| Compound | Case | Method | Remark | Bader atomic charge Q of the attacked tantalum centre [e] | q<sub>Bader</sub>(leaving O) [e] | q<sub>Bader</sub>(Br of the molecule) [e] | Bader charge q(H) of the transferred atom [e] |
|---|---|---|---|---|---|---|---|
| glassy Ta<sub>2</sub>O<sub>5</sub> | reaction Ta-O + HBr → Ta-Br + H-O of one molecule with one Ta-O bond, at one 1.9 Å bond picked for a low transition state and for a low product, with the attacked Ta bonded to 5 O, and the leaving O to 2 Ta at an angle of 147° to the bond, at the transition state | r2SCAN+rVV10 | a learned potential made the glass; the attacked bond doesn't fully break | 2.92 | -1.20 | -0.35 | 0.33 |